Zr5In in P-62m, Pb substituting for In, 1 in 6 / hybrid DFT (HSE06) / substitution energy: 0.23 eV
CuSnSbSe3 in P21/m, (001) surface, 8.7 Å film / DFT (r2SCAN) / electron affinity: 3.97 eV
L12 FePt3 in Pm-3m, No. 221, substitutional Pb on the Pt site, 1 of 24 replaced / PBEsol+DMFT (remark: not the ground state) / largest lasting moment of a d shell in the paramagnet: 2.923 μB / largest instantaneous moment of a d shell: 3.058 μB
La3Rh2In3 in P31m, No. 157, neutral In-on-Rh antisite, vs. pure elements, 24 atoms/cell / hybrid DFT (HSE06) (remark: doubtful: it includes the strain energy of another functional's geometry) / defect formation energy: 0.92 eV